Simulation summary

We ran harmonic transition-state theory on r2SCAN+rVV10//rev-vdW-DF2 on the reaction Ru(chd)(CO)3* → Ru(cyclo[CH2CHCHCHCHCH])(CO)3* + H* on Ru(0001) precovered with 3.8 CO per nm² (1.59 nm² cell, chd: 1,3-cyclohexadiene) (remark: the same calculation in rev-vdW-DF2 missed its lab check on clean surfaces' barriers; may be too fast, as any rise to the separated fragments isn't counted) and found that its log10 of the forward rate constant in s⁻¹ (200 °C) is 3.4, its log10 of the forward rate constant in s⁻¹ (300 °C) is 5.3, its log10 of the forward rate constant in s⁻¹ (400 °C) is 6.6 and its log10 of the reaction probability per collision from the gas (300 °C, if the layer doesn't block it) is 0.0.